Calculated properties

| Compound | Symmetry | Case | Method | Remark | Result |
|---|---|---|---|---|---|
| Ni-site Sn in amorphous Ni<sub>50</sub>Ta<sub>50</sub> | - | arithmetic mean over sites | r²SCAN | a learned potential made the glass | Q<sub>B</sub>(Sn) -0.34 e; V<sub>Bader</sub>(Sn) 18.2 Å^3; atomic magnetic moment of Sn 0 Bohr magnetons; shortest interatomic distance from Sn 2.43 Å |
| ZrSi2 | Cmcm | Sn on Zr's site | r²SCAN | - | net Bader charge of tin 0.43 e; Sn magnetic moment 0 Bohr magnetons; defect relaxation volume 11.8 Å^3; minimum Sn-Si distance 2.73 Å |
| Ru2Al3 | I4/mmm | Sn on Ru's site | r²SCAN | - | net Bader charge of tin -0.91 e; Sn magnetic moment 0 Bohr magnetons; defect relaxation volume 10.9 Å^3; minimum Sn-Al distance 2.75 Å; minimum Sn-Ru distance 2.80 Å |
| Sn atom dissolved interstitially in amorphous Ta<sub>2</sub>O<sub>5</sub> | - | in the +2 charge state, mean over the most stable site of each cell | r²SCAN | a learned potential made the glass | Q<sub>B</sub>(Sn) 1.53 e; total magnetization 0.0 Bohr magnetons |
| monoclinic gallium oxide | - | Li<sub>Ga</sub>–Sn<sub>Ga</sub>, charge -1, on the Ga site with 6 O at 1.94 to 2.07 Å, atom: Sn with 6 O at 1.97 to 2.15 Å, part of the defect | r²SCAN | - | QTAIM atomic charge of Sn in the ground state 2.55 e |
| Ti<sub>2</sub>CN | I4<sub>1</sub>/amd, No. 141 | interstitial Sn diffusion, chemically ordered alloy | r²SCAN | - | Bader charge on Sn in the most stable configuration -0.29 e; m_Sn, lowest-energy state 0 Bohr magnetons; ΔV<sub>rel</sub> (ground state) 30.0 Å^3; d<sub>min</sub>(Sn-C) in the lowest-energy configuration 2.15 Å; d<sub>min</sub>(Sn-Ti) in the lowest-energy configuration 2.45 Å |
| diniobium nitride | P-31m, No. 162 | interstitial Sn diffusion | r²SCAN | - | Bader charge on Sn in the most stable configuration -0.91 e; m_Sn, lowest-energy state 0 Bohr magnetons; ΔV<sub>rel</sub> (ground state) 28.7 Å^3; d<sub>min</sub>(Sn-Nb) in the lowest-energy configuration 2.52 Å; d<sub>min</sub>(Sn-N) in the lowest-energy configuration 3.04 Å |
| pristine monoclinic ZrO<sub>2</sub>(-111) | - | Sn atom (bonded to 4 N, and to 2 O of the surface) of intact adsorbed Sn(NMe2)4, areal coverage of 0.75 per square nanometer | r²SCAN on r²SCAN+rVV10 geometries | - | Q<sub>Bader</sub> of Sn (ground state) 2.26 e; Q<sub>Bader</sub> of Sn (final state, incl. core-hole charge) 2.48 e; increase in the adsorbate's Bader electron population with the core hole (an overestimate of the charge transfer) 0.26 |
| IrAl | Pm-3m | Sn migration by the vacancy mechanism, on Al's site, paired with a vacancy of Al | r²SCAN | - | Bader charge on Sn in the most stable configuration 1.06 e; m_Sn, lowest-energy state 0 Bohr magnetons; ΔV<sub>rel</sub> (ground state) 1.2 Å^3; d<sub>min</sub>(Sn-Ir) in the lowest-energy configuration 2.61 Å; d<sub>min</sub>(Sn-Al) in the lowest-energy configuration 3.03 Å |